Calculated properties

DFT (PBEsol) gives Au₂Co₂TeO₆ (C2/m, no. 12) (+1.5% (010) biaxial strain) a volume of 14 Å³/atom.
HSE06+D3 predicts that InGaSe2 (P3m1) has an elastic constant C33 of 20.81 GPa, an elastic constant C44 of 4.68 GPa and a Poisson's ratio (Hill average) of 0.229.
DFT (PBEsol) gives LaCN₂Cl (P2₁/m, no. 11) (-1.2% (001) biaxial strain) a longest distance from Cl to its first shell of neighbours of 3.449 Å and a strain normal to the (001) plane of 1.062 %.
MACE-MPA-0 (machine-learned potential) gives Ba₃V₂O₆ (I4/mmm, no. 139) an elastic constant C44 of 35.17 GPa and a Poisson's ratio (Hill average) of 0.315.
HSE06+D3(BJ) gives C8H8Br4 (P21/c) (at 1 GPa) a calculated band gap of 4.5 eV.
r2SCAN+SOC predicts that Ba₂FeTaO₆ (P4/mmm, no. 123) (remark: not the ground state) has a density of states within about 0.2 eV of the Fermi level of 0.153 states/eV per atom, a largest spin moment on one atom of 3.978 μB and a largest orbital moment on one atom, in size of 0.035 μB.
PET-OMat-S (machine-learned potential) predicts that ordered PbMg₀.₅Cd₀.₅SnSe₃ (C2, no. 5) (-1.5% biaxial strain parallel to (010), zero out-of-plane strain) has an energy relative to the unstrained cell of 4.254 meV/atom and a mean in-plane stress, positive in tension of -1.754 GPa.
DFT-LDA gives Cs₂AgBiCl₆ (P4/mmm, no. 123) (67% unlike-species pairs, P4/mmm ordering) (remark: doubtful: it includes the strain energy of another functional's geometry) an energy relative to the Fm-3m order of 40.27 meV/atom.